Calculated properties

ScSe₂, neutral vacant selenium site (4-fold site) in a sheet, periodic cell with 36 atoms | DFT-r2SCAN | ionization energy 6.18 eV